DFT results

According to DFT-PBEsol, Al3AsSb2 [No. 156] has an atomic volume of 27.1 Å³ per atom.
At the DFT-HSE06 level, the zinc chromium oxide ZnCrO3 [No. 148] shows a calculated E_gap of 0.00 eV.